Crystal  Space group  Theory  Remark  Result
CaLa3Te2Zn4  R-3m  r2SCAN  -  r.m.s. velocity on the Fermi surface 2.88 10⁵ m/s; middle plasma frequency divided by the lowest 1.9
AsO5V  P4/n  r2SCAN  -  D_calc 4.09 g/cm³; energy above the convex hull of competing phases 6 meV/atom; atomization energy per atom 4.97 eV/atom
Al2Ga3Sc  P4mm  r2SCAN  -  volume 16.7 Å3/atom
B3BiS6  Cc  a learned potential, harmonic, on a structure that the potential relaxed and DFT didn't  -  minimum optical mode frequency at Γ from a machine-learning force field (MLFF, imaginary modes negative) -8 cm^-1; highest Γ-point phonon frequency without LO-TO splitting (machine-learning potential) 988 cm^-1; MLIP-predicted frequency of the softest cell-doubling mode (negative for an unstable mode) -17 cm^-1; frequency of the most unstable phonon mode with a machine-learned interatomic potential (negative, or 0 if all modes are stable) -17 cm^-1; MLIP maximum phonon frequency 998 cm^-1
Al27Pd26  Pm-3m  r2SCAN  -  formation energy -0.88 eV/atom
BrDyS  Pmmn  r²SCAN+D4  4f levels left out  calculated bandgap energy 3.20 eV
Ag3KO2  Fd-3m  r2SCAN  -  volume 16.8 Å3/atom
Hf4O24P6Sr  R-3  r2SCAN  -  high-frequency relative permittivity 2.79; lowest zone-centre optical mode frequency 44 cm^-1; highest optical phonon frequency for q → 0 including the nonanalytic term 1241 cm^-1